| Formula | Space group | Case | Theory | Remark | Result |
|---|---|---|---|---|---|
| AlZr2NbO8 | No. 82 | under uniaxial strain of -3% in the [001] direction, other dimensions fixed | r²SCAN | doubtful | hole effective mass (harmonic mean over directions) 1.635 m₀ |
| Ga3Al3N4P2 | No. 8 | -1.2% equibiaxial strain in (001) | GGA-PBEsol | - | maximum distance from Al to its first-shell neighbors 1.987 Å; (001) out-of-plane strain 1.004 % |
| TaWMo2 | No. 10 | -2% equibiaxial strain in (001) | r²SCAN | - | near-Fermi-level density of states (DOS, window half-width ≈ 0.2 eV) 0.396 states/eV per atom; Fermi velocity averaged over the Fermi surface 7.666 10⁵ m/s |
| VOBr | - | sheet, +2% uniaxial strain along a shortest lattice vector | GGA-PBEsol | - | near-Fermi-level density of states (DOS, window half-width ≈ 0.2 eV) 0.774 states/eV per atom; spin polarisation of the electronic states near the Fermi level 100 %; largest atomic spin magnetic moment 1.839 μB |
| ZrNiSi4 | No. 13 | - | GGA-PBEsol | - | avg. NN distance at the Zr site (10 neighbors) 2.872 Å |
| AlB2N3 | No. 12 | - | rev-vdW-DF2 | - | volume 10.1 A^3/atom |
| ordered InP0.8Sb0.2 | No. 160 | -2% equibiaxial strain in (0001) | GFN1-xTB (tight binding) | - | volume 27.3 A^3/atom |
| CuPt-ordered Ga0.5Al0.5As | - | - | GLLB-SC | - | computed smallest valence-to-conduction band gap at the same k-point 1.283 eV |